First-principles data

| Crystal | Symmetry | System | Theory | Remark | E_f [eV] |
|---|---|---|---|---|---|
| Ca2Ti2MnO8 | C2/m | neutral O vacancy (next to 2 Ti), 26-atom cell, from the pure elements | PBEsol | - | 5.68 |
| GaB₂As₃ | P3m1, #156 | neutral copper interstitial (Cuᵢ), 24-atom cell, from the pure elements | PET-OMat-S (machine-learned potential) | - | 2.39 |
| Li5ScN2Te | P4/mmm | neutral Li vacancy (10-fold site), 36-atom cell, from the pure elements | LDA | - | 2.75 |
| Hg5S3Te2 | Cm | neutral S vacancy (site 2 of 3), 30-atom cell, from the pure elements | PBE | - | 0.83 |
| Cd₃Al₂SnO₈ | Cm, #8 | neutral oxygen vacancy (V_O) (site 8 of 8), 28-atom cell, from the pure elements | PBEsol+D3(BJ) | doubtful: it includes the strain energy of another functional's geometry | 2.26 |
| ZrSnS₃Se | P3m1, #156 | neutral interstitial sulfur (Sᵢ), 24-atom cell, from the pure elements | r2SCAN+D3(BJ) | - | 1.04 |
| IGZO | Imma, #74 | neutral indium-on-gallium antisite (In_Ga), 28-atom cell, from the pure elements | PBE+D3 | doubtful: it includes the strain energy of another functional's geometry | 1.29 |
| ordered ZnGa₁.₅Al₀.₅O₄ | R3̄m, #166 | neutral aluminum-on-gallium antisite (Al_Ga), 28-atom cell, from the pure elements | PBEsol | - | -2.92 |
| NbAsP | C2/m, #12 | neutral arsenic-on-niobium antisite (As_Nb), 36-atom cell, from the pure elements | PET-OMAD-S (machine-learned potential) | - | 3.49 |
| In₃Ga₃PAs₅ | R3, #146 | neutral arsenic-on-gallium antisite (As_Ga), 24-atom cell, from the pure elements | PBEsol | - | 1.73 |
| Fe2Co2PtNi | P4mm | neutral Co vacancy (13-fold site), 24-atom cell, from the pure elements | MACE-MPA-0 (machine-learned potential) | - | 1.17 |
| 2H-MoSSe | P6₃mc, #186 | neutral selenium vacancy (V_Se), 24-atom cell, from the pure elements | rev-vdW-DF2 | - | 2.81 |
| hcp Ru | P63/mmc | neutral Ru vacancy, 36-atom cell, from the pure elements | PBE | - | 2.79 |
| ZrTa₂C₃ | Immm, #71 | neutral zirconium vacancy (V_Zr), 30-atom cell, from the pure elements | PBE | - | 5.30 |
| silicon | Cmcm, #63 | neutral single vacancy (V_Si) (site 2 of 2), under +1% of biaxial strain in the (11-20) plane, 32-atom cell, from the pure elements | PW91 | doubtful: it includes the strain energy of another functional's geometry | 3.03 |
| C49 hafnium disilicide | Cmcm, #63 | neutral silicon vacancy (V_Si) (next to 4 Hf and 4 Si), 30-atom cell, Si-rich | WC | doubtful: it includes the strain energy of another functional's geometry | 1.78 |
| NiAs-type titanium(II) sulfide | - | neutral interstitial sulfur (Sᵢ), 36-atom cell, S-rich | PBE | doubtful: it includes the strain energy of another functional's geometry | 4.37 |
| Re₃As₂S₃ | P6̄2m, #189 | neutral arsenic-on-rhenium antisite (As_Re), 24-atom cell, from the pure elements | PBE | doubtful: it includes the strain energy of another functional's geometry | 0.35 |
| WIrO₄ | I4₁md, #109 | neutral iridium-on-tungsten antisite (Ir_W), 24-atom cell, from the pure elements | r2SCAN | - | 2.55 |
| Sr4Au4AsPBi2 | Imm2 | neutral Bi vacancy, 24-atom cell, from the pure elements | PBE | doubtful: it includes the strain energy of another functional's geometry | 0.32 |
| ordered In₀.₅Ga₀.₂₅Al₀.₂₅N | I4̄, #82 | neutral interstitial gallium (Gaᵢ), 32-atom cell, from the pure elements | PBE | - | 6.31 |
| trigonal selenium | - | neutral single vacancy (V_Se), 27-atom cell, from the pure elements | r2SCAN+D4 | doubtful: it includes the strain energy of another functional's geometry | 1.40 |
| Si₇C | P4̄m2, #115 | neutral carbon vacancy (V_C), 32-atom cell, C-rich | PBEsol | doubtful | 0.44 |
| Mo2S3Se | P-3m1 | neutral Mo interstitial, 36-atom cell, from the pure elements | rev-vdW-DF2 | doubtful: it includes the strain energy of another functional's geometry | 3.67 |